{"compound": "clean (-111) face of HfO2 in the monoclinic phase", "system": "C atom (in C3H7O; bonded to 3 H and C; one of 2 alike) of the adsorbed product of the step Ti(OiPr)4 → Ti(OiPr)3* + OiPr*, coverage 0.76 per nm²", "method": "HSE06 ΔSCF on r2SCAN+rVV10 geometries", "remark": "its lab check passed, but had no case like this; the product may have lower forms", "E_B(C 1s) (adsorbate-free surface E_vac = 0, calibrated to one experimental line) [eV]": 289.55}
{"compound": "O-covered Mo(110) (0.50 ML, threefold sites, 2×1)", "system": "C atom (in C3H8N; bonded to 3 H and N) of reacted Hf(NEtMe)4 (split into C9H24HfN3 (on Mo and O) and C3H8N (on Mo)), coverage 0.55 per nm²", "method": "RPBE ΔSCF on r2SCAN+rVV10 geometries", "remark": "its lab check passed, but had no case like this; other products may be lower", "BE(C 1s) relative to the Fermi edge with single-line experimental calibration [eV]": 285.05}
{"compound": "β-Si3N4(0001) with 6.0 F and 6.0 NH per nm²", "system": "C atom (in C6H18N3Zr; bonded to 3 H and N; one of 6 alike) of reacted Zr(NMe2)4 (split into C6H18FN3Zr (with F from the slab, with no bond to the surface) and C2H6N (on Si)), coverage 0.67 per nm²", "method": "r2SCAN ΔSCF on r2SCAN+rVV10 geometries", "remark": "its lab check passed, but had no case like this; other products may be lower", "E_B(C 1s) (adsorbate-free surface E_vac = 0, calibrated to one experimental line) [eV]": 290.96}
{"compound": "α-cristobalite SiO2(101) surface with 4.9 single silanol groups per nm²", "system": "C atom (in a molecule with no bond to the surface; bonded to 2 H, O and C; one of 3 alike) of intact adsorbed B(OEt)3, coverage 0.61 per nm²", "method": "HSE06 ΔSCF on r2SCAN+rVV10 geometries", "remark": "its lab check passed, but had no case like this", "E_B(C 1s) (adsorbate-free surface E_vac = 0, calibrated to one experimental line) [eV]": 292.51}
{"compound": "(100)-oriented Si0.5Ge0.5 with a bare surface (tilted dimers, p(2×2) superstructure)", "system": "C atom (in C8H13Pt; bonded to 3 H and Pt; C-Pt 2.06 Å) of reacted Pt(MeCp)Me3 (split into C8H13Pt (on Ge and Si) and CH3 (on Si)), coverage 0.82 per nm²", "method": "PBEsol ΔSCF on r2SCAN+rVV10 geometries", "remark": "its lab check passed, but had no case like this; one random arrangement of the alloy; other products may be lower", "E_B(C 1s) (adsorbate-free surface E_vac = 0, calibrated to one experimental line) [eV]": 289.00}
{"compound": "hydroxyl-terminated wurtzite ZnO(0001) with bridging OH at a surface density of 5.6 nm⁻²", "system": "C atom (bonded to 3 H and C; one of 2 alike) of intact adsorbed ZnEt2, coverage 0.92 per nm²", "method": "HSE06 ΔSCF on r2SCAN+rVV10 geometries", "remark": "its lab check passed, but had no case like this; the slab has an unscreened polarization field; the slab's own field lowers the top's lines by roughly 0.2 eV against the substrate's; at best metastable, as a reacted form is lower; a bond of the surface opens", "E_B(C 1s) (adsorbate-free surface E_vac = 0, calibrated to one experimental line) [eV]": 288.25}
{"compound": "bare Cu(111)", "system": "C atom (bonded to 2 H and 2 C; one of 2 alike) of intact adsorbed 3-hexyne, coverage 0.67 per nm²", "method": "r2SCAN ΔSCF on r2SCAN+rVV10 geometries", "remark": "its lab check passed, but had no case like this", "BE(C 1s) relative to the Fermi edge with single-line experimental calibration [eV]": 284.61}
{"compound": "pristine β-Ga2O3(010)", "system": "C atom (in C3H9Si; bonded to 3 H and Si; one of 3 alike) of reacted SiHMe3 (split into C3H9Si (on O) and H (on Ga)), coverage 0.73 per nm²", "method": "HSE06 ΔSCF on r2SCAN+rVV10 geometries", "remark": "its lab check passed, but had no case like this; the surface is metastable, as it has a lower form; other products may be lower", "E_B(C 1s) (adsorbate-free surface E_vac = 0, calibrated to one experimental line) [eV]": 289.79}
{"compound": "α-Al2O3 (0001) (hydroxylated, bridging OH: 15.3 nm⁻²)", "system": "C atom (in a molecule with no bond to the surface; bonded to H, 2 C and Ru; one of 5 alike) of intact adsorbed (2,4-dimethylpentadienyl)(ethylcyclopentadienyl)ruthenium, coverage 0.73 per nm²", "method": "HSE06 ΔSCF on r2SCAN+rVV10 geometries", "remark": "its lab check passed, but had no case like this", "E_B(C 1s) (adsorbate-free surface E_vac = 0, calibrated to one experimental line) [eV]": 289.07}
{"compound": "TiN(111) slab capped by a complete layer of NH in place of the next N plane", "system": "C atom (in C4H10AlO; bonded to 3 H and C; one of 2 alike) of the adsorbed product of the step N-H* + AlMe2(OiPr) → N-AlMe(OiPr)* + CH4, coverage 1.08 per nm²", "method": "r2SCAN ΔSCF on r2SCAN+rVV10 geometries", "remark": "its lab check passed, but had no case like this; an idealized termination; the product may have lower forms; the hole is probably overscreened in this small cell", "BE(C 1s) relative to the Fermi edge with single-line experimental calibration [eV]": 286.02}
{"compound": "Si(100)-2×1 surface saturated with H–Si–Si–OH dimers, all oriented the same way within a row", "system": "C atom (in a molecule with no bond to the surface; bonded to O and 2 C) of intact adsorbed acetone, coverage 0.85 per nm²", "method": "PBEsol ΔSCF on r2SCAN+rVV10 geometries", "remark": "the surface is metastable, as it has a lower form; at best metastable, as a reacted form is lower; less sure, as electrons probably drifted into a level that the hole pulls down; a charge-transfer final state, so the main line may lie higher", "E_B(C 1s) (adsorbate-free surface E_vac = 0, calibrated to one experimental line) [eV]": 291.71}
{"compound": "Y2O3(111) (bixbyite, clean surface)", "system": "C atom (in C5H7O2; bonded to 3 H and C; one of 2 alike) of reacted acetylacetone (enol) (split into C5H7O2 (on Y) and H (on O)), coverage 0.52 per nm²", "method": "HSE06 ΔSCF on r2SCAN+rVV10 geometries", "remark": "its lab check passed, but had no case like this; other products may be lower", "E_B(C 1s) (adsorbate-free surface E_vac = 0, calibrated to one experimental line) [eV]": 290.46}
{"compound": "bare Al(111) surface", "system": "C atom (bonded to 2 H, O and C; one of 4 alike) of intact adsorbed Si(OEt)4, coverage 0.91 per nm²", "method": "r2SCAN ΔSCF on r2SCAN+rVV10 geometries", "remark": "its lab check passed, but had no case like this; the hole is probably overscreened in this small cell", "BE(C 1s) relative to the Fermi edge with single-line experimental calibration [eV]": 287.60}
{"compound": "(10-10)-oriented AlN whose outermost Al atoms each carry one NH2 and whose outermost N atoms each carry one H", "system": "C atom (bonded to 3 H and In; one of 3 alike) of intact adsorbed InMe3, coverage 1.08 per nm²", "method": "PBEsol ΔSCF on r2SCAN+rVV10 geometries", "remark": "its lab check passed, but had no case like this", "E_B(C 1s) (adsorbate-free surface E_vac = 0, calibrated to one experimental line) [eV]": 287.56}
{"compound": "bare Pt(111) surface", "system": "C atom (in C12H9Co2O6; bonded to 3 H and C; one of 3 alike) of reacted dicobalt hexacarbonyl tert-butylacetylene (split into C12H9Co2O6 (on Pt) and H (on Pt)), coverage 0.94 per nm²", "method": "PBEsol ΔSCF on r2SCAN+rVV10 geometries", "remark": "its lab check passed, but had no case like this; other products may be lower; a charge-transfer final state, so the main line may lie higher", "BE(C 1s) relative to the Fermi edge with single-line experimental calibration [eV]": 283.68}
{"compound": "surface-hydroxylated anatase TiO2(001) (4.7 OH_t/nm²)", "system": "C atom (bonded to 2 H, N and C) of intact adsorbed BuNH2, coverage 0.78 per nm²", "method": "PBEsol ΔSCF on r2SCAN+rVV10 geometries", "remark": "the real surface's full reconstruction is left out; at best metastable, as a reacted form is lower", "E_B(C 1s) (adsorbate-free surface E_vac = 0, calibrated to one experimental line) [eV]": 291.38}